Simulation summary

Compound & Symmetry & Method & Remark & Energy of mixing from Fe2SSe and Fe2STe in the P4mm structure [meV/atom] \\
\hline
Fe4S2TeSe & P4mm & RPA@r²SCAN & - & 1.881 \\
Fe$_8$S$_4$SeTe$_3$ & No. 107 & r²SCAN-L & doubtful: it includes the strain energy of another functional's geometry & 0.456 \\